Computed values

1. gaseous RuCpMe, name: (cyclopentadienyl)(methyl)ruthenium: ωB97M-V//ωB97X-D3(BJ) ΔE for cation relaxation from the neutral equilibrium structure -0.30 eV
2. gas-phase ion-pair formation e⁻ + LuMe → Lu⁺ + CH3⁻ + e⁻: PBE0-D3(BJ)//ωB97X-D3(BJ) (remark: not checked against measurements) thermochemical onset at 0 K 8.72 eV
3. a-Si₃N₄ with an areal density of 4.3 per nm² for NH₂ and 4.3 per nm² for NH, reaction C3H7Cl2Si* + H2 → C3H8Cl2Si + H* at a full inhibitor layer of trichloro(propyl)silane (bound by Si(nPr)Cl3 + H* → SiC3H7Cl2* + HCl; 2.6 per nm²), 1.16 nm² cell: HSE06-D3(BJ)//r2SCAN+rVV10 (remark: r2SCAN+rVV10 missed its lab check on layers' densities and losses; its edge-sharing tetrahedra may be unusually reactive; one patch of a glass that a learned potential made; the slab has a lower form) reaction energy with the products still adsorbed, referenced to the separated reactants 0.56 eV, reaction energy between isolated reactants and isolated products 1.24 eV, byproduct desorption energy, E_des 0.68 eV
4. an extra Cu atom in amorphous Ga2O3, charge +1, Fermi level at mid-gap, mean over cells' lowest sites: HSE06 on r2SCAN geometries (remark: not checked against measurements; a learned potential made the glass; the glass settled further in some cells) solution energy relative to a free Cu atom -3.69 eV